DFT results

Q: What does r²SCAN+rVV10 give for a neutral vacancy on the selenium sublattice (V_Se) in hexagonal WHgSe2 [P-6m2, No. 187]?
A: The change of the net moment by a vacancy is 0.00 μB.

Q: What does r²SCAN+rVV10 give for hexagonal CaLiAs [P6_3/mmc, No. 194]?
A: The shear modulus is 42 GPa and the Young's modulus is 98 GPa.

Task: estimate the the study of doping limits (r²SCAN, against HSE06's band edges) result for monoclinic In2Mg4CuAgS8 [Pm, No. 6].
Answer: p-type doping limit above the valence-band top 0.93 eV, n-type doping limit below the conduction-band bottom 0.64 eV and lower doping limit 0.64 eV

Q: What does r²SCAN+rVV10 give for monoclinic MoBi2O6 [P2_1, No. 4]?
A: The formation energy is -1.76 eV/atom.

Task: estimate the HSE06+D3 result for trigonal SnCaTe2 [P-3m1, No. 164].
Answer: computed least direct gap 1.37 eV, computed band gap with spin-orbit coupling 1.20 eV, density 5.54 g/cm³ and energy above competing phases 70 meV/atom

Task: estimate the r²SCAN result for the (110) surface of Ta4Ir2N [Fd-3m].
Answer: surface energy 2.67 J/m2

Q: What does r²SCAN give for orthorhombic Ga2Rh2Ca [Fddd, No. 70]?
A: The shear modulus is 32 GPa and the Young's modulus is 87 GPa.

Task: estimate the r²SCAN+rVV10 result for Pb2Bi2Cu2O4TeSe [P4mm].
Answer: shear modulus 27 GPa and Young's modulus 69 GPa

Task: estimate the HSE result for orthorhombic Ag2SiTe3 [Imm2, No. 44].
Answer: net magnetic moment 0.00 μB/atom

Q: What does r²SCAN give for a neutral vacancy on the oxygen sublattice (V_O) in cubic Sc2Pd2O7 [Fd-3m, No. 227]?
A: The change of the net moment by a vacancy is 0.00 μB.

Task: estimate the r²SCAN result for orthorhombic SnSc [Cmcm, No. 63].
Answer: volume 23.7 Å³/atom

Q: What does RPBE give for the (101) surface of Mn7C3 [Pnma] (remark: relaxed again to a volume 10% smaller than its try's)?
A: The adsorption energy of N by RPBE is -1.16 eV.

Q: What does r²SCAN give for Sc4TaC4I [P63/mmc]?
A: The density is 6.09 g/cm³, the energy above competing phases is 72 meV/atom, the cohesive energy is 6.34 eV/atom and the states at Fermi level is 0.15 per eV per atom.

Q: What does r²SCAN give for NiPt [R-3m]?
A: The density is 15.85 g/cm³, the energy above competing phases is 109 meV/atom, the cohesive energy is 5.19 eV/atom and the states at Fermi level is 1.11 per eV per atom.

Task: estimate the r²SCAN result for a neutral O vacancy in SrLa3Al2Ir2O12 [R-3].
Answer: change of the net moment by a vacancy -0.25 μB

Task: estimate the HSE result for Cu2ThTi2O7 [Cmcm].
Answer: formation energy -2.69 eV/atom